[DFT-PBEsol] BaVO2H (P4/mmm): density of states within about 0.4 eV of the Fermi energy = 0.439 states/eV per atom, spin polarisation in the vicinity of the Fermi level = 49.70 %, maximum local spin moment = 1.406 Bohr magnetons
[DFT-PBEsol] LaAuCu2, (11-20)-oriented film, thickness t ≈ 9 Å (ordered-cell indices), Zn substitution at the outermost Au sites (remark: doubtful): density of states within about 0.2 eV of the Fermi energy = 0.772 states/eV per atom
[DFT-PBEsol] Ta11Nb (010) surface (Cmmm, orthorhombic), 13.9-Å-thick slab: electron work function = 4.83 eV
[MGGAC] Sn2BO3Cl (P321, trigonal): direction-averaged hole mass m_h (harmonic mean) = 0.991 m0
[PBEsol+DMFT] Sc5Si2Sb (Fmmm, orthorhombic), Ti(Sc) (9-fold site), 1/20 substitution: largest local d moment surviving at long times in the paramagnet = 0.746 Bohr magnetons, highest instantaneous on-site magnetic moment of the d electrons = 1.785 Bohr magnetons
[DFT-r2SCAN] Ca2Au4Ga3Sn (P-4m2, tetragonal): density of states within about 0.4 eV of the Fermi energy = 0.380 states/eV per atom
[SevenNet-0 (machine-learned potential)] YTaN2O (Pmc21): E_f = -1.97 eV/atom
[DFT-r2SCAN] Pd3AgSe6 (R3, rhombohedral), neutral Ag(Pd) (site 1 of 3), periodic cell with 40 atoms: mean radial shift ⟨Δr⟩ of the defect's first neighbours (negative if inward) = 0.092 Å, greatest distance moved by any host atom = 0.117 Å